Calculated properties

When YNi₄B (P6/mmm) ((101̄1) surface orientation, in-plane transport direction orthogonal to [1̄21̄0], no grain boundaries, purely diffuse surface scattering) is calculated with r2SCAN + a Boltzmann size-effect model (remark: not checked against measurements; its bulk resistivity comes from a calculation that missed its lab check), the 295 K resistivity of a square nanowire, 5 nm × 5 nm cross-section is 44.0 μΩ cm, the 295 K resistivity of a square nanowire, 10 nm × 10 nm cross-section is 29.3 μΩ cm and the 295 K resistivity of a square nanowire, 20 nm × 20 nm cross-section is 21.9 μΩ cm.

We ran r2SCAN + a Boltzmann size-effect model on MgPd₅P (P4/mmm) ((101) single crystal, transport along [010], fully diffuse surface scattering (p = 0)) (remark: not checked against measurements; its bulk resistivity comes from a calculation that missed its lab check) and found that its 295 K resistivity of a square nanowire, 5 nm × 5 nm cross-section is 44.8 μΩ cm, its 295 K resistivity of a square nanowire, 10 nm × 10 nm cross-section is 29.0 μΩ cm and its 295 K resistivity of a square nanowire, 20 nm × 20 nm cross-section is 20.7 μΩ cm.